Computed values

When tungsten carbide (WC) (P-6m2) (WC-type, (0001)[2-1-10] shear, other stress components relaxed) is calculated with r2SCAN, the shear modulus G at small strain is 318 GPa.
We ran r2SCAN on ZnSe (F-43m) (in shear on (111) along [11-2], other stresses relaxed) and found that its shear modulus G at small strain is 23.1 GPa.